Calculated properties

Calculations on defect chalcopyrite zinc aluminum telluride with PET-OMat-S (machine-learned potential) yield an average lattice thermal conductivity at 300 K of 4.909 W m⁻¹ K⁻¹, a phonon thermal conductivity κ_ph in the plane normal to c at 300 K of 4.787 W m⁻¹ K⁻¹, a lattice thermal conductivity κ_L along c at 300 K of 5.153 W m⁻¹ K⁻¹ and an average lattice thermal conductivity of the isotopically pure crystal at 300 K of 5.048 W m⁻¹ K⁻¹.
Calculations on Ga2BP3 (#156) (-1.2% uniaxial strain parallel to [0001]) with r2SCAN yield a theoretical lowest direct band-gap energy E_dir of 1.124 eV.